Simulation summary

| compound | space group | system | method | result |
|---|---|---|---|---|
| tetragonal RbKCa2P2 | P4mm | - | PET-OMat-S (machine-learned potential) | volume 32.6 Å³/atom |
| tetragonal MgLaPd2Al | I-4m2 | - | HSE06 hybrid DFT | volume 20.7 Å³/atom |
| trigonal In2Bi2Se5 | P-3m1 | biaxially strained by -1.5% in the (0001) plane | rVV10 | calculated band gap 0.00 eV |
| rhombohedral InLaTe2 | R3m | - | DFT (PBEsol) | hole mass (harmonic mean over directions) 0.231 m_e; shear modulus (Hill average) 12.96 GPa; Young's modulus (Hill average) 34.03 GPa; elastic constant C11 43.01 GPa; elastic constant C12 19.90 GPa |